| Crystal | Case | Method | Remark | Ground-state QTAIM charge of O [e] | on-site electron population difference, core-hole state minus ground state, in bands within ~1 eV of E_F |
|---|---|---|---|---|---|
| a-Al2O3 between two TiN(001) contacts (5.2 extra O/nm²) | O atom (bonded to 1 Ti at 1.70 Å and 1 Al at 1.84 Å with an angle of 172°; 1.9 Å into the amorphous Al2O3 from the electrode's outer plane) in a stack | r2SCAN | one small model of the interface; the stack has a lower, rebuilt form | -1.18 | -0.01 |